Simulation summary

RPBE gives bulk diffusion of Mg in Cu (remark: the same calculation in r2SCAN missed its lab check) a migration barrier of the pair of substitutional Mg and a vacancy on Cu sites of 0.66 eV.